| compound | case | functional | minimum C-Pt distance between adsorbate C and surface Pt [Å] | largest Δd(C-C) on adsorption [Å] | largest change in C–N bond distance upon adsorption [Å] |
|---|---|---|---|---|---|
| aniline inhibitor adsorbed on uncovered Pt(111) | molecular adsorption, coverage 0.94 nm⁻² | r2SCAN+rVV10 | 2.13 | 0.097 | -0.038 |